Simulation summary

[r2SCAN+rVV10] α-cristobalite SiO2(101) with 4.9 single silanols per nm², band of the O-H stretch of weakly hydrogen-bonded OH bonded to Si (the higher in wavenumber of 2 such; one mode per cell) at the reacting site after the step O-SiMe3* + BCl3 → O-BCl2* + SiMe3Cl (earlier: SiMe3(NMe2) binds at O-H and loses NMe2 as HNMe2), 1.6 nm² cell (remark: the product may have lower forms): bond length averaged over the stretching bonds = 0.961 Å, axial component of the bond's Cartesian interatomic force constant = 50.0 eV/Å², H···Cl hydrogen-bond length = 2.70 Å
[r²SCAN] nickel monosilicide (NiSi) [Pnma, orthorhombic], MnP-type phase, cell edges b < a < c, uniaxial strain ⊥ (001), laterally clamped (remark: the structure may change to another form before the highest stress; past the first instability in r2SCAN): d(Ni–Ni) (most elongated Ni–Ni bond, tensile strain ε = 30%) = 3.951 Å, d(Ni–Ni) (most elongated Ni–Ni bond, tensile strain ε = 33%) = 3.932 Å, d(Ni–Ni) (most elongated Ni–Ni bond, tensile strain ε = 34.5%) = 3.914 Å, d(Ni–Ni) (most elongated Ni–Ni bond, tensile strain ε = 36%) = 3.824 Å
[r2SCAN on r2SCAN+rVV10 geometries] bare monoclinic-phase ZrO2 (-111) substrate, adsorbed product of the step Hf(NMe2)3* → Hf(NMe2)2* + NMe2* (earlier: Hf(NMe2)4 dissociates at its bond to NMe2), adsorbed at an areal density of 0.75/nm² (remark: the product may have lower forms): vacuum level (VL) shift due to the adsorbate, referenced to the adsorbate-free surface = -0.98 eV
[r2SCAN + one-dimensional multiphonon theory with HSE06 coupling] CuAu-I ordered InGaAs2, substitutional Ag on the Ga site (Ag_Ga), μ_tot(q = 0) = 0 μB, μ_tot(q = -1) = 1 μB (remark: the spin is unsure; other routes probably dominate; such values missed their lab check badly, and real capture can be far faster): direct multiphonon electron capture cross-section at room temperature, charge state 0 = 2.5e-21 cm²
[r2SCAN + defect scattering theory] dihafnium silicide (Hf2Si) [I4/mcm, tetragonal], Hf vacancy adjacent to a N interstitial defect (V_Hf–N_i) (remark: not checked against measurements): Tr(Δρ0)/(3c) (c → 0) = 80.2 μΩ cm per at.%, a-axis residual resistivity per atomic percent in the dilute limit = 105 μΩ cm per at.%, specific residual resistivity along the c axis (dilute limit) = 31.2 μΩ cm per at.%
[r²SCAN] Cu [Fm-3m], Zn-F pair (Zn on Cu's site and F on Cu's site), 108-site supercell, 4.33 Å apart, on lattice sites 4.37 Å apart, sharing 1 host neighbour (remark: this method missed its lab check on indium's pairs in Cu and Ag): binding energy (positive for attraction) = -0.004 eV
[r2SCAN-D4/SMD//B3LYP-D4] hydrolysis of the Sn–O bond in the SnO2 cluster model Sn(OH)3-OSn(OH)3 by H2O in aqueous solution, hydrolysis pathway, in pure water, 3 extra water molecules treated explicitly (remark: this method missed its lab check; includes the metal's uptake of water; the metal may hold too few waters; forms with a further bridge, which can be much lower, were left out): G(reactant complex) − G(separated reactants) at 25 °C = -107.2 kJ mol⁻¹, relative Gibbs free energy of the Sn–O cleavage TS at 25 °C (separated reactants = 0) = -60.1 kJ mol⁻¹, Gibbs free energy change from the separated reactants to the product complex at 25 °C = -71.2 kJ mol⁻¹
[harmonic transition-state theory on rev-vdW-DF2] reaction Co(iPr-dad)2* → Co(CH3CH(CH3)NCHCNCH(CH3)CH3)(iPr-dad)* + H* on Co/Si-terminated CoSi(100) precovered with 5.1 Cl per nm², 1.56 nm² cell, iPr-dad: 1,4-diisopropyl-1,4-diazabutadiene (remark: this method missed its lab check on clean surfaces' barriers; the barrier may be far too high, as the path may not begin at the reactant's lowest pose; may be too fast, as any rise to the separated fragments isn't counted): lg(k_fwd/s⁻¹) at 200 °C = 5.9, lg(k_fwd/s⁻¹) at 300 °C = 7.0, lg(k_fwd/s⁻¹) at 400 °C = 7.9
[rev-vdW-DF2] Sc in place of one Si atom 5.4 Å below the Si-terminated C49-TiSi2(021) surface, axes a < c < b (remark: this method missed its lab check on pure metals; the real surface would probably be partly covered by its own adatoms): substitution energy E_sub (Sc on the Si site, elemental solid reference states) = 1.03 eV
[DD-r2SCAN] baddeleyite-type hafnium oxide, O vacancy adjacent to substitutional Sc on the Hf site (V_O–Sc_Hf), ground-state structure at each charge state q (remark: the supercell may bias an open shell's anisotropy; not checked against measurements): lowest principal value of the force dipole tensor at defect charge q = 0 (positive when it dilates the crystal) = -4.1 eV, intermediate eigenvalue of the elastic dipole tensor in charge state 0 (positive for lattice expansion) = -1.7 eV, elastic dipole tensor, max. principal value (q = 0, > 0 for expansion) = -0.2 eV
[r2SCAN+rVV10] BPSG with an atomic ratio B:P:Si = 3:2:14 (modeled as Si28B6P4O75), reaction B-O + CH3OH → B-OCH3 + H-O of one molecule with one B-O bond, one low-TS site: 1.37 Å B–O bond, target B with 3 O nearest neighbours, departing O with 1 B and 1 Si nearest neighbours at an angle of 125° to the bond, at the saddle point (remark: the glass is a bond-switching model): imaginary-mode wavenumber with the rest of the host held rigid = 1130 cm-1, B–O distance for the scissile bond (attacked to departing atom) = 1.61 Å, internuclear distance r between the attacked boron and the oxygen of the attacking molecule = 1.51 Å, O–H distance (O from the molecule, H the transferred atom) = 1.29 Å, leaving O–transferred H separation = 1.18 Å
[HSE06 on r2SCAN geometries] interstitial La in amorphous La2Si2O7, q = +2, EF = Eg/2 above the VBM, average of the lowest-energy sites of all cells (remark: not checked against measurements; a learned potential made the glass; charge or spin leaves the guest in some cells): solution energy (atomic La reference) = -6.85 eV
[r2SCAN+rVV10] Pca2₁ ZrO2 with Ca on 6.25% and W on 6.25% of the cation sites, zero pressure, single Zr28Ca2W2O64 SQS realization, lowest switching path found with all atoms free to move independently, 32 f.u. (remark: not checked against measurements): transition-state energy for polarization switching, relative to the initial polar state = 14.0 meV per formula unit
[DD-PBE0 on HSE06 geometries] boron nitride (BN) [F-43m, cubic], B vacancy adjacent to substitutional Si on the B site (V_B–Si_B), charge 0, spin 1, about Cs symmetry, nucleus: Si with 4 N at 1.62 to 1.72 Å, part of the defect, 4.0 Å from the atom with the most spin: site spin magnetisation (Voronoi-cell integration) = 0.003 electrons
[r2SCAN with HSE06 band edges] zinc-blende AlP [F-43m], Ca on Al's site, with the pure elements as reservoirs (remark: not checked against measurements): midgap formation energy = 1.22 eV, equilibrium charge state for a mid-gap Fermi level = -1 e
[RPBE//rev-vdW-DF2] scission of surface-bound Mo(CO)6 into surface-bound Mo(CO)5 and CO on Mo(321) predosed with O to 10.8 atoms/nm², slab area 1.67 × 10⁻¹⁴ cm² per cell (remark: the layer rearranges into a higher form than its reference, and a lower one may exist; any barrier to entering the layer is left out): ETS relative to the gas-phase reactant = 2.88 eV
[DD-PBE0 on HSE06 geometries] wurtzite AlN [P63mc], Ir on Al's site, charge +1, spin 1/2, about C1 symmetry, nucleus: Ir with 4 N at 1.97 to 2.06 Å, part of the defect and with the most spin (remark: transition-metal guests' couplings missed their lab check; much of the isotropic part may be the PAW potential's error; the PAW potential made test molecules' isotropic parts too large; the orbital term is left out, and may be large; the isotropic part lacks core polarization): isotropic ¹⁹³Ir hyperfine coupling a = -63.7 MHz
[RPBE//rev-vdW-DF2] reaction NbH3Cp2(g) + 13/3 SiH2I2(g) → NbSi2(s) + cyclo[CH(SiH3)CHCHCHCH](g) + 5/3 CH3CCH(g) + 4/3 SiI2(g) + 1/2 H2(g) + 6 HI(g) (remark: this method missed its lab check, putting depositions too far uphill): electronic reaction energy ΔEr = 6.41 eV, ΔrG at 200 °C, pi = 1 bar for every gas = 2.51 eV, ΔrG at 300 °C, pi = 1 bar for every gas = 1.76 eV, ΔrG at 400 °C, pi = 1 bar for every gas = 1.01 eV
[r2SCAN+rVV10//rev-vdW-DF2] the reaction cyclo[C(CHCH)CHCHCHCH]* → CHCHCHCHCCHCH* on Rh(100) (remark: not checked against measurements): energy change of the surface reaction, each species adsorbed on its own = 0.31 eV
[rev-vdW-DF2] pristine (0001) facet of Ru, ordered monolayer of the amine C6H7N (R-NH2 → RNH2*, R = phenyl) (remark: not checked against measurements; a small difference, which magnifies errors; at one density or more, not every molecule is bonded to the surface): reaction energy per additional molecule as coverage goes from 3.97 to 4.54 nm⁻² (negative if favourable) = -0.3 eV
[r²SCAN] amorphous oxide with a metal composition of In:Ga:Zn = 2:3:1, O atom (bonded to 1 In, 1 Ga and 1 Zn at 1.82 to 2.09 Å), defect-free quenched configuration #5 (remark: such values missed their lab check; a learned potential made the glass): C_Q(¹⁷O) = 5.36 MHz, EFG tensor asymmetry = 0.67
[HSE] Ga3AlP4 [P-43m], interstitial Zn, an ordered alloy, with the pure elements as reservoirs (remark: a lower state may be missing; the guest may have taken a host atom's site; not checked against measurements): defect formation energy at the valence band maximum (q = 0) = 2.94 eV
[r2SCAN+rVV10] a shorted capacitor of wurtzite Zn0.67Mg0.33O (0001) between N-ended HfN(111) electrodes, 8 cation planes thick, ordered alloy with zigzag chains of the rarer cation, rock-salt HfN strained to fit the film, abrupt single-domain model (remark: not checked against measurements): mean cation–anion relative polar displacement along the plane normal in the bulk = 0.61 Å
[DD-r2SCAN] anatase titanium dioxide, substitutional Fe on the Ti site (Fe_Ti), μ_tot(q = -1) = 5 μB, μ_tot(q = -2) = 4 μB (remark: the host also self-traps holes; such values missed their lab check): emission FWHM at 0 K for hole capture in charge state -2 = 0.56 eV